{"formula": "GaAlSeS", "case": "sheet", "xc": "PBE", "remark": "doubtful: it includes the strain energy of another functional's geometry", "mixing enthalpy ΔH_mix with respect to Ga2SeS and Al2SeS in the same 2D structure [meV atom⁻¹]": -28.93}